DFT-r2SCAN predicts that Au3C6KN6Ni (P312, trigonal) has a valence-band hole effective mass within the ab plane of 0.99 m_e and a hole effective mass along the c axis of 2.7 m_e.